DFT results

CaInO2Cl (#12)
functional: r²SCAN+rVV10
net magnetization: 0.00 μ_B/atom

HfCuGe2 (#129)
functional: r2SCAN
net magnetization: 0.00 μ_B/atom

GdCuBr (#164)
functional: r²SCAN+rVV10
V/N: 24.9 Å³ per atom

AgCdGaTe3 (#122)
functional: r²SCAN+rVV10
calculated density: 5.88 g cm⁻³
E_compound − E_competing phases: 9 meV atom⁻¹
cohesive energy (E_coh): 2.85 eV per atom

Ca2Bi2Te5 (#164)
functional: r²SCAN+rVV10
V/N: 33.9 Å³ per atom

Tl2S3 (#15)
functional: r2SCAN
V/N: 26.1 Å³ per atom

CoNi7Si8 (#2), (01-1) face, spin-restricted
functional: r2SCAN
surface energy per unit area: 2.05 J m⁻²

Nb4Rh2Te13 (#12)
functional: r²SCAN+D4
V/N: 28.3 Å³ per atom

Ca3Pt2Ga2 (#57), (210) face
functional: r2SCAN
surface energy per unit area: 0.94 J m⁻²

GdCuZn2 (#63)
functional: r2SCAN
V/N: 17.5 Å³ per atom

HfTi7Sn16O32 (#23)
functional: r2SCAN
bulk modulus K: 72 GPa

Al2Si2O7 (#15)
functional: HSE06
calculated band gap: 7.25 eV